crystal; symmetry; case; method; remark; result
alpha-quartz silica; -; native oxygen interstitial adjacent to a germanium dopant on a silicon site, charge -1, spin 1/2, about C1 symmetry, nucleus: O with 1 Si at 1.79 Å, 1 Ge at 1.81 Å and 1 O at 2.04 Å, part of the defect, 2.04 Å from the atom with the most spin; PBEsol on HSE06 geometries; -; "isotropic hyperfine interaction with the oxygen-17 nucleus -8.28 MHz; ¹⁷O dipolar hyperfine coupling T (A∥ = a_iso + 2T) -77.0 MHz; ¹⁷O quadrupolar coupling constant CQ 6.78 MHz; local spin population from Voronoi analysis 0.465 electrons"
tetragonal strontium titanate; -; aluminum dopant on a titanium site, charge 0, spin 1/2, about C1 symmetry, nucleus: O with 1 Al at 1.90 Å, 1 Ti at 1.96 Å and 4 Sr at 2.75 to 2.78 Å, 2.61 Å from the atom with the most spin; HSE06; "this charge is never the stable one; some of the distortion may be the host's own"; "isotropic hyperfine interaction with the oxygen-17 nucleus -14.0 MHz; ¹⁷O dipolar hyperfine coupling T (A∥ = a_iso + 2T) -16.4 MHz; local spin population from Voronoi analysis 0.096 electrons; l = 0 projected spin population in the atom's PAW sphere 0.003 electrons; p-orbital spin population in the atom's PAW sphere 0.086 electrons"
HfZrO4; Pc; vacancy of O, polar orthorhombic phase, Hf and Zr in alternate (001) planes, charge -1, spin 1/2, on the O site with 2 Hf and 2 Zr at a mean 2.19 Å, about C1 symmetry, nucleus: O with 2 Zr at 2.01 to 2.22 Å and 1 Hf at 2.08 Å, 2.22 Å from the atom with the most spin; DD-PBE0 on HSE06 geometries; -; "isotropic hyperfine interaction with the oxygen-17 nucleus -9.22 MHz; ¹⁷O dipolar hyperfine coupling T (A∥ = a_iso + 2T) -3.16 MHz; ¹⁷O quadrupolar coupling constant CQ 1.66 MHz; local spin population from Voronoi analysis 0.048 electrons"
rutile (titanium dioxide); -; oxygen vacancy defect adjacent to an aluminum dopant on a titanium site, charge +2, spin 1/2, about C1 symmetry, nucleus: O with 3 Ti at 1.89 to 2.01 Å, 2.8 Å from the atom with the most spin, mean of 2 alike; HSE06; -; "isotropic hyperfine interaction with the oxygen-17 nucleus -4.17 MHz; ¹⁷O dipolar hyperfine coupling T (A∥ = a_iso + 2T) -3.30 MHz; ¹⁷O quadrupolar coupling constant CQ 1.79 MHz; EFG asymmetry (Vxx − Vyy)/Vzz 0.81; local spin population from Voronoi analysis 0.017 electrons; l = 0 projected spin population in the atom's PAW sphere 0.001 electrons"